Q: What does r2SCAN+SOC give for an Y dopant on a Ba site in AgAuMg2Ba (I4mm) (substituted fraction x = 1/5) (remark: doubtful: it includes the strain energy of another functional's geometry)?
A: The substitution energy is 0.23 eV.